an adlayer of atomic F on Si-terminated ZrSi2(021) (axes c < a < b) (0.92 nm² cell) was studied in harmonic free energies on r²SCAN+rVV10//rev-vdW-DF2 (remark: not checked against measurements; rough, and ignores reactions; a lower bound, as no denser layer was counted), where its equilibrium adlayer density at 200 °C in 10 Pa F2 equals 18.6 per nm², its equilibrium adlayer density at 300 °C in 10 Pa F2 equals 18.6 per nm² and its equilibrium adlayer density at 400 °C in 10 Pa F2 equals 18.6 per nm².
Within harmonic free energies on optB88-vdW//rev-vdW-DF2, a layer of adsorbed PF3 on Ni/Si-terminated NiSi(010) (lattice parameters b < a < c) (slab cell with a surface area of 1.16 nm²) (remark: not checked against measurements; rough, and ignores reactions) is found to have an equilibrium adlayer density at 200 °C in 10 Pa PF3 of 0.0 per nm², an equilibrium adlayer density at 300 °C in 10 Pa PF3 of 0.0 per nm² and an equilibrium adlayer density at 400 °C in 10 Pa PF3 of 0.0 per nm².